At the DFT (PBEsol) level, rhombohedral elemental bismuth (-1.5% axial strain in the [1-100] direction) shows a lattice constant a of 4.477 Å, a lattice constant c of 11.71 Å, a density of 10.15 g/cm³, a mean distance to the nearest neighbour of 3.065 Å, a shortest distance from Bi to its first shell of neighbours of 3.065 Å and a longest distance from Bi to its first shell of neighbours of 3.444 Å. As measured, unstrained Bi (A7, R-3m) has a = 4.537, c = 11.837 Å (293 K). As measured, unstrained Bi (R-3m) has a density of 9.747 g/cm³ (at STP). At the DFT (PBEsol) level, InGaAsSb [Pmm2] (-3% biaxial strain in the (001) plane) shows a lattice constant a of 4.158 Å, a lattice constant b of 4.197 Å, a lattice constant c of 6.305 Å, a density of 5.754 g/cm³, a mean distance to the nearest neighbour of 2.552 Å and a shortest distance from As to its first shell of neighbours of 2.489 Å.